ωB97X-D3(BJ) predicts that gaseous RuCpEt(CO) (name: carbonyl(cyclopentadienyl)(ethyl)ruthenium) has a Hirshfeld charge on Ru of 0.29 e, a charge on the Cp moiety from Hirshfeld population analysis of -0.07 e, a Hirshfeld partial charge on the ethyl (Et) ligand of -0.09 e and a net Hirshfeld charge on coordinated CO of -0.13 e.
r2SCAN ΔSCF predicts that an O atom (neighbours Ga at 1.86 Å (which has 5 O), Zn at 1.95 Å (4 O), In at 2.08 Å (5 O); 3.62 Å from the defect) at an O vacancy holding one H (charge -1; as H on metal; the missing O was bonded to 1 In, 2 Ga and 1 Zn; nearest metals Zn at 1.8 Å, In at 2.2 Å, Ga at 2.4 Å, Ga at 3.1 Å and Zn at 3.4 Å) in non-crystalline In–Ga–Zn oxide with [In]:[Ga]:[Zn] = 1:2:1 (remark: not checked against measurements; a learned potential made the glass; it may ionize in a larger cell; metals trap two of the electrons, and in HSE06 such forms are almost never as stable as charge +1; without the cell's charged background, about 0.2 eV higher per unit of positive charge) has an O 1s binding energy relative to the average for oxygen in the defect-free film of -0.77 eV.
RPBE predicts that diffusion of the Si self-interstitial along the coincidence interface of tetragonal MoSi2(110) with Ru(0001) (domain matching at 7:19 surface unit cells, 4.2° twist, Ru carrying strains of 1.6% and 1.3%) (remark: the same calculation in r2SCAN missed its lab check; an idealized interface; metastable, as the host can rebuild around the defect; the defect probably lies lower away from the interface) has an energy barrier to migration along [-111] of 1.02 eV, a migration barrier in the plane, perpendicular to [-111] of 1.02 eV, a lowest activation energy for migration along the boundary minus that in the bulk of 0.64 eV and a migration barrier in the easiest direction minus the bulk's, plus the segregation energy of -2.61 eV.
transition-state theory on r2SCAN+rVV10 (no better than guessing on published processes) predicts that the initial uptake of tricarbonyl(trimethylenemethane)ruthenium after the inhibitor acetic acid (100 Pa; a layer with a one-molecule gap in each cell wherever it stays) on amorphous Si3N4 bearing 4.3 NH2 and 4.3 NH nm⁻² compared with amorphous SiO2 bearing 4.1 OH nm⁻² (at 10 Pa precursor) (remark: this method missed its lab check on sticking probabilities; first steps on ideal surfaces, not a film's selectivity; one patch of a glass that a learned potential made; the limits are for a further step that takes 1 s or no time; the reference surface relaxed to a lower form; the slab has a lower form; this approach missed its lab check on selectivity; uptake on Si3N4 may be too low) has a log₁₀ of uptake rate on Si3N4 over SiO2 (lower limit, 150 °C) of -2.2, a log₁₀ of uptake rate on Si3N4 over SiO2 (lower limit, 250 °C) of -1.7, a log10 of the Si3N4/SiO2 uptake rate ratio, upper limit, at 150 °C of 0.5 and a log10 of the Si3N4/SiO2 uptake rate ratio, upper limit, at 250 °C of 2.7.
r2SCAN+rVV10 predicts that acetic acid adsorbed on hydroxylated β-Ga2O3(010), with 5.8 terminal OH and 5.8 bridging OH per nm² (molecular adsorption, coverage 0.73 nm⁻²) has a min. d(O–Ga), adsorbate O to surface Ga of 2.07 Å, a H-bond distance (shortest), adsorbate O-H donor, H···O acceptor of 1.35 Å, a largest change in d(O–H) from the free to the adsorbed molecule of 0.126 Å, a largest change in d(C–O) from the free to the adsorbed molecule of -0.073 Å and a maximum adsorption-induced C–C bond length change of -0.004 Å.
transition-state theory on ωB97M-V//r2SCAN+rVV10 predicts that the reaction CF3COOH → O2CCF3* + H* on amorphous Al2O3 surface bearing 7.2 OH groups per nm² (1.11 nm² periodic slab, gas held at 10 Pa) (remark: r2SCAN+rVV10 missed its lab check on sticking probabilities; one patch of a glass that a learned potential made; other bonds change too; the slab has a lower form; with estimated vibrations) has a log10(k/s⁻¹) from the adsorbed state at 250 °C of 11.3.
PBE0-D3(BJ) on r2SCAN+rVV10 geometries gives one Kr atom in vitreous HfO2 (lowest-energy site in one cell, centered 1.94 Å from the nearest atom of the pristine glass, shortest contact Kr–O 2.70 Å) (remark: not checked against measurements; a learned potential made the glass; bonds of the glass change) a binding energy of the dissolved species in the host (free gas as zero, negative if bound) of 2.32 eV.
ωB97X-D3(BJ) gives the reactant complex of the gas-phase ligand exchange Ni(CH2CHCH2)Cp + Al(CH3)3 → Ni(CH2CHCH2)(CH3) + Al(CH3)2Cp (multiplicity: singlet) a molar entropy at 298 K and 1 bar referenced to the isolated reactants of -176.3 J/(mol K) and a Σq_Hirshfeld (atoms of reactant 1) of 0.18 e.
r2SCAN on r2SCAN+rVV10 geometries predicts that a Si atom (bonded to 3 Cl, and to O of the surface) of intact adsorbed SiHCl3 on pristine surface of amorphous InGaZnO4 (adsorbate coverage of 0.86 per nm²) (remark: one small patch, and a learned potential made the glass; partly dissociated, with a bond stretched by over 18%; at best metastable, as a reacted form is lower) has a ground-state partial charge on Si from Bader analysis of 2.92 e, a q_Bader(Si) with the core hole (hole charge included) of 2.35 e and an increase in the adsorbate's Bader electron population with the core hole (an overestimate of the charge transfer) of 0.59.
PBE0-D3(BJ) predicts that the gas-phase reaction GeH3(NEtMe) → GeH2(NEtMe) + H has a Ge-L bond length in the reactant (L = leaving ligand, bound through H) of 1.543 Å, an overall Wiberg-Mayer bond order between the leaving ligand and the rest of the complex of 0.91, a relaxed stretching force constant of the bond being broken of 249 N/m, a Bader charge of the leaving ligand in the reactant of -0.37 e and an electronic dissociation energy to unrelaxed fragments of 338 kJ mol⁻¹.
r2SCAN meta-GGA predicts that a CuInP2S6-type monolayer of CuInP2S6 (at +2% biaxial strain, uniform polarization reversal at fixed lattice) (remark: not checked against measurements) has a switching barrier of 310.70 meV per 10-atom cell.
PBE0-D3(BJ)//ωB97X-D3(BJ) predicts that the reaction TaClBr2(g) + e⁻ → TaBr2(g) + Cl⁻(g) (remark: not checked against measurements; a ground state's spin is unsure) has an E_th (thermochemical, 0 K) of 1.21 eV.
r2SCAN on r2SCAN+rVV10 geometries predicts that a C atom (bonded to 3 H and N) of intact adsorbed MeNHNH2 on Cu(111) (clean surface) (adsorbate coverage of 1.14 per nm²) (remark: the hole is probably overscreened in this small cell) has a q_Bader(C) with the core hole (hole charge included) of -0.82 e and an increase in the adsorbate's Bader electron population with the core hole (an overestimate of the charge transfer) of 0.49.
rev-vdW-DF2//r2SCAN+rVV10 gives XeF2 adsorbed on bare Ge(100), with buckled dimers (p(2×2)) (coverage 0.78 per nm², reacted: split into Xe (unbound) and 2 × F (on Ge), 2 Xe-F bonds opened) (remark: the same calculation in r2SCAN+rVV10 missed its lab check) a reactive adsorption energy E_ads vs. gas-phase adsorbate (more negative = stronger binding) of -5.60 eV.
LAK on r2SCAN geometries predicts that an O atom (bonded to 3 In and 1 Zn; 3.16 Å from the defect) at an O vacancy (charge 0; the missing O was bonded to 1 In, 1 Ga and 1 Zn; nearest metals Ga at 1.4 Å, Zn at 1.6 Å, In at 2.4 Å, Ga at 3.1 Å and In at 3.4 Å) in non-crystalline In–Ga–Zn oxide with [In]:[Ga]:[Zn] = 1:3:2 (remark: such values missed their lab check; a learned potential made the glass) has a ¹⁷O C_Q of 2.55 MHz.
r2SCAN on HSE06 geometries gives a substitutional nitrogen impurity at the oxygen site (N_O) in α-quartz GeO2 (P3_121) (charge +1, spin 1, about C1 symmetry, nucleus: Ge with 3 O at 1.71 to 1.72 Å and 1 N at 1.95 Å, 1.95 Å from the atom with the most spin) (remark: a lower, rearranged state exists; the isotropic part lacks core polarization) an a_iso(⁷³Ge) of 8.33 MHz and a b(⁷³Ge) (hyperfine tensor with A∥ = a + 2b) of 0.38 MHz.
GGA-PBEsol gives the Al adatom on Al-terminated L12 Al3Lu(110) (unreconstructed surface, lowest-energy termination) (remark: the same calculation in r2SCAN missed its lab check on pure metals' adatoms; this ideal face wouldn't be stable in equilibrium) a migration energy barrier in the [001] direction of 0.96 eV and a barrier height for migration crosswise to [001] of 0.83 eV.
HSE06 hybrid DFT gives ZrO2 with the monoclinic P21/c structure and 6.25% cationic substitution by Sn (fully relaxed Zr30Sn2O64 supercell, one special quasi-random structure) (remark: not checked against measurements) a theoretical E_gap (counting any defect levels) of 5.1 eV.
harmonic transition-state theory on r2SCAN+rVV10//rev-vdW-DF2 gives CCHCHCCHC* dissociation into CCHCHC* and CHC* on O-precovered Ru(0001) (9.8 O/nm²) (supercell area of 1.02 nm²) (remark: the same calculation in rev-vdW-DF2 missed its lab check on clean surfaces' barriers; the layer rearranges into a higher form than its reference, and a lower one may exist; the barrier may be too low, as DFT didn't follow the whole path) a base-10 logarithm of the forward reaction rate constant in s⁻¹ at 200 °C of -2.7, a base-10 logarithm of the forward reaction rate constant in s⁻¹ at 300 °C of 0.1, a base-10 logarithm of the forward reaction rate constant in s⁻¹ at 400 °C of 2.1 and a log₁₀(k_−1/s⁻¹), reverse step, per site with θ = 1 for each reacting adsorbate, T = 300 °C of 2.7.
ωB97M-V//ωB97X-D3(BJ) predicts that the reaction BCl3(NH3)⁺(g) → BCl2(NH3)⁺(g) + Cl(g) (remark: not checked against measurements) has a fragmentation energy at 0 K of 0.51 eV.
r2SCAN+rVV10 on rescaled rev-vdW-DF2 geometries predicts that one Ru atom replacing one Si atom 4.6 Å under the Si-terminated (111) face of NiSi2 (structural relaxation displaces ruthenium from the site) (remark: the same calculation in rev-vdW-DF2 missed its lab check on pure metals) has an E_sub (Ru replacing Si, solid Ru and Si as references) of 0.27 eV.
r2SCAN meta-GGA gives one fluorine atom captured by a single vacancy in Ta (Im-3m) (nearest neighbors of F: 5 Ta) a net Bader charge of fluorine of -0.84 e and a F Bader volume of 9.7 Å3.
LAK on r2SCAN geometries gives an O atom (bonded to 1 In, 1 Ga and 2 Zn; 3.69 Å from the defect) at interstitial H (charge +1; as a hydroxyl; nearest metals Zn at 2.5 Å, Zn at 2.6 Å, In at 2.8 Å, Zn at 2.9 Å and Zn at 3.0 Å) in non-crystalline In–Ga–Zn oxide with [In]:[Ga]:[Zn] = 2:1:2 (remark: such values missed their lab check; a learned potential made the glass) a ¹⁷O C_Q of 3.25 MHz.
scalar-relativistic PBE0 gives an isolated pair of neutral Be and Te atoms (lowest electronic state found, head-on collision, by centre-of-mass energy) (remark: not checked against measurements) a closest-approach distance at 1 eV of 1.610 Å, a closest-approach distance at 3 eV of 1.525 Å, a closest-approach distance at 10 eV of 1.346 Å, a closest-approach distance at 30 eV of 1.100 Å, a closest-approach distance at 100 eV of 0.811 Å and a closest-approach distance at 300 eV of 0.588 Å.
r2SCAN meta-GGA predicts that CaF2 (Fm-3m) (CaF2-type, under uniaxial tensile stress along [111]) (remark: this method missed its lab check; in r2SCAN an instability sets in before the peak) has a theoretical tensile strength, taken at the first true-stress peak of 6.77 GPa and an ideal strength to Young's modulus ratio of 0.072.
r2SCAN+rVV10 with HSE06 band edges predicts that a substitutional ruthenium impurity at the tungsten site (Ru_W) in 2H-Se2W (remark: less sure for a partly filled d or f shell) has a (0/+1) level relative to the valence band maximum of 0.60 eV and a (0/+1) level's depth below the conduction band minimum of 0.90 eV.
scalar-relativistic Hartree-Fock gives the Kr–Os pair (neutral atoms, isolated) (lowest electronic state found, head-on collision, vs. center-of-mass energy) (remark: not checked against measurements) a closest-approach distance at 300 eV of 0.942 Å, a closest-approach distance at 1000 eV of 0.693 Å and a closest-approach distance at 3000 eV of 0.511 Å.
ωB97M-V//PBE0-D3(BJ) predicts that the gas-phase reaction Ti(OMe)4 → TiH(OMe)3 + HCHO (remark: not checked against measurements; the saddle lies below the separated products) has a Δ‡H at 298 K (one step) of 223.0 kJ mol⁻¹, a one-step activation free energy at 298 K and 1 bar of 228 kJ mol⁻¹, a one-step activation free energy at 500 K and 1 bar of 227 kJ mol⁻¹ and a one-step activation free energy at 700 K and 1 bar of 225 kJ mol⁻¹.
ωB97M-V//r2SCAN+rVV10 gives an inhibitor layer of (tert-butyl)(dimethylamino)dimethylsilane (bound by SiMe2(tBu)(NMe2) + H* → SiC6H15* + C2H7N) on amorphous SiO2 surface bearing 4.1 OH groups per nm² (surface cell area 1.45 nm²) (remark: r2SCAN+rVV10 missed its lab check on layers' densities and losses; one patch of a glass that a learned potential made; the slab has a lower form) a saturation packing density, limited by available sites or by a loss of over 0.6 eV in energy gain relative to the first molecule of 2.1 molecules per nm².
r2SCAN meta-GGA predicts that the hydrogen-vacancy pair (H_i–Vac_Al) in AlN (charge 0, Cs symmetry, local vibrational mode: the 3rd highest of 3, a bend or wag of H across its bond to N) (remark: the ground state's spin is unsure) has a ν_harm(¹⁵N) − ν_harm(¹⁴N) for substitution of one N at a distance of 1.03 Å from the defect H of -3.3 1/cm.
HSE06 (partly with r2SCAN force constants) + T-matrix and Boltzmann transport gives nitrogen vacancies in β-N4Si3 (P6_3/m) (+1 charged defects on the threefold-axis N site (2c), 1×10^20 per cm³, phonon scattering by free carriers not included, mean over crystal directions) (remark: the same calculation in r2SCAN missed its lab check on dopants that give free carriers; the defect's scattering is probably a little low; this method makes the pure crystal's conductivity far too high; a lower structure may have been missed; this charge state may not be the stable one) a 300 K lattice thermal conductivity with phonon MFPs boundary-limited to 20 nm of 18.9 W/m·K, a 300 K lattice thermal conductivity with phonon MFPs boundary-limited to 100 nm of 38.1 W/m·K and a 300 K lattice thermal conductivity with phonon MFPs boundary-limited to 1000 nm of 68.0 W/m·K.
GGA-PBEsol predicts that polar o-Hf0.5Zr0.5O2 with 6.25% of the cations replaced by Yb and 1.56% of the O sites left vacant as compensation (fully relaxed Hf15Zr15Yb2O63 supercell, one special quasi-random structure) (remark: not checked against measurements) has a cell length a of 5.249 Å, a b-axis length of 5.046 Å and a lattice constant c of 5.080 Å.